DFT results

Calculations on Ti(NH$_3$)F$_4$* → Ti(NH$_3$)F$_3$* + F* on N/Ti-terminated TiN(100) with rev-vdW-DF2 (remark: this method missed its lab check) yield an E$_a$ from the adsorbed reactant of 1.47 eV.
Calculations on the reaction CH3C(CH3)N* → CH3C(CH2)N* + H* on Co/Si-terminated CoSi(100) with r2SCAN+rVV10//rev-vdW-DF2 (remark: the same calculation in rev-vdW-DF2 missed its lab check; the slab's lower magnetic state isn't used) yield an E$_a$ from the adsorbed reactant of 1.07 eV.
Calculations on cyclo[C(CH(CH$_3$)$_2$)CHCHC(CH$_2$)CHCH]* → cyclo[C(C(CH$_3$)$_2$)CHCHC(CH$_2$)CHCH]* + H* on Ru(0001) with optB88-vdW//rev-vdW-DF2 (remark: the same calculation in rev-vdW-DF2 missed its lab check) yield an E$_a$ from the adsorbed reactant of 0.55 eV.
With rev-vdW-DF2, we obtain for the reaction SiH3CH3* → CH3* + SiH3* on Si-terminated IrSi(011) (axes b < a < c) precovered with 3.2 (Cp) per nm² (surface cell area 1.57 nm²) (remark: this method missed its lab check on clean surfaces' barriers; only an estimate, as no saddle converged) an E$_a$ from the adsorbed reactant of 1.90 eV, a transition-state energy relative to the separately adsorbed products of 3.17 eV and an E$_{TS}$ relative to the gas-phase reactant of 1.59 eV.
Calculations on the reaction SiF3N(CH3)2* → N(CH3)2* + SiF3* on Si-terminated Mo3Si(110) with rev-vdW-DF2 (remark: this method missed its lab check; DFT didn't follow the whole path) yield an E$_a$ from the adsorbed reactant of 0.33 eV and an E$_{TS}$ relative to the gas-phase reactant of -0.26 eV.
With RPBE//rev-vdW-DF2, we obtain for the reaction CH2NH* → CHNH* + H* on N-terminated ε-TaN(10-11) an E$_a$ from the adsorbed reactant of 0.64 eV and an E$_{TS}$ relative to the gas-phase reactant of -1.81 eV.
With r2SCAN+rVV10//rev-vdW-DF2, we obtain for isomerization of the cyclic adsorbate cyclo[C(CHC)CHCHCHCH]* to ring-opened CHCHCHCHCCHC* on Rh(111) (remark: the same calculation in rev-vdW-DF2 missed its lab check; the slab's lower magnetic state isn't used) an E$_a$ from the adsorbed reactant of 1.18 eV.
Calculations on the reaction Mo(CH2CHCH2)(Cp)* → Mo(Cp)* + CH2CHCH2* on Mo(321) with optB88-vdW//rev-vdW-DF2 (remark: the same calculation in rev-vdW-DF2 missed its lab check) yield an E$_a$ from the adsorbed reactant of 1.06 eV.
With r2SCAN+rVV10//rev-vdW-DF2, we obtain for decomposition of adsorbed CHCHCHC(C)C to adsorbed CHCHCH and adsorbed CCC on Ni/Si-terminated NiSi(111) (remark: the same calculation in rev-vdW-DF2 missed its lab check) an E$_a$ from the adsorbed reactant of 0.81 eV.
With rev-vdW-DF2, we obtain for decomposition of adsorbed CH$_3$N(C)CH$_2$CHNC to adsorbed CH$_3$N(C)CH$_2$CH and adsorbed CN on Al/Co-terminated CoAl(110) (remark: this method missed its lab check) an E$_a$ from the adsorbed reactant of 0.88 eV.
Calculations on the dissociation of adsorbed BH$_3$ into adsorbed BH$_2$ and H on W(110) with RPBE//rev-vdW-DF2 yield an E$_a$ from the adsorbed reactant of 0.33 eV and an E$_{TS}$ relative to the gas-phase reactant of -2.31 eV.
With rev-vdW-DF2, we obtain for the reaction CH2CH* → C2H2* + H* on Si-terminated hexagonal MoSi2(10-11) (remark: this method missed its lab check; the saddle has no imaginary mode on a rigid slab; the barrier may be too low, as DFT didn't follow the whole path) an E$_a$ from the adsorbed reactant of 0.81 eV.
Calculations on AlH$_2$F* -> AlH$_2$* + F* on γ-TiAl(110) with Al termination with rev-vdW-DF2 (remark: this method missed its lab check; a bond is so stretched that an adsorbate may be little more than its pieces) yield an E$_a$ from the adsorbed reactant of 0.61 eV.
With r2SCAN+rVV10//rev-vdW-DF2, we obtain for the reaction Al(hfac)(CH3)* → Al(CH3)* + hfac* on Cu(111) (hfac: hexafluoroacetylacetonate) (remark: the same calculation in rev-vdW-DF2 missed its lab check) an E$_a$ from the adsorbed reactant of 1.57 eV.
Calculations on the reaction SiHF* → SiF* + H* on Si/Ti-terminated C54-TiSi2(131) (axes a < b < c) with r2SCAN+rVV10//rev-vdW-DF2 (remark: the same calculation in rev-vdW-DF2 missed its lab check) yield an E$_a$ from the adsorbed reactant of 0.46 eV.
Calculations on the H-elimination step cyclo[CCCH$_2$CHCHCCHCH]* → cyclo[CCCH$_2$CHCCCHCH]* + H* on an IrAl(110) slab with Al/Ir termination with r2SCAN+rVV10//rev-vdW-DF2 (remark: the same calculation in rev-vdW-DF2 missed its lab check) yield an E$_a$ from the adsorbed reactant of 1.11 eV.